Simulation summary

1. wurtzite AlN (No. 186), O–Hf defect pair (O_N–Hf_Al), charge -1, spin 1/2, about Cs symmetry, nucleus: Al with 4 N at 1.88 to 1.89 Å, 5.32 Å from the atom with the most spin, mean of 2 alike: DD-PBE0 on HSE06 geometries ²⁷Al nuclear quadrupole coupling constant (NQCC) 1.70 MHz, net unpaired spin inside the atomic Voronoi polyhedron 0.006 electrons